| Compound | Symmetry | Theory | Fermi-level DOS including spin-orbit effects [per eV per atom] | E_coh with spin-orbit coupling [eV per atom] |
|---|---|---|---|---|
| TaMn2Al5 | I4/mmm | r²SCAN | 0.48 | 4.30 |